DFT results

With PET-OMat-S (machine-learned potential), we obtain for Sc₂SbTe in R3̄m (in the Sc₂SbSe lattice) (remark: without LO-TO splitting) a highest-frequency Γ mode without LO–TO splitting of 253 cm⁻¹.

With vdW-DF, we obtain for CaIn₂PbCl₆ in R3 a V/N of 34.2 Å^3/atom.

With r²SCAN, we obtain for Na2MnSnI6 in R3 a highest spin magnetic moment among all atomic sites of 4.641 μ_B.

Calculations on PtTe₅ in Cmmm (at 1.5 gigapascals) with r2SCAN+rVV10 (remark: without LO-TO splitting) yield a highest-frequency Γ mode without LO–TO splitting of 164 cm⁻¹.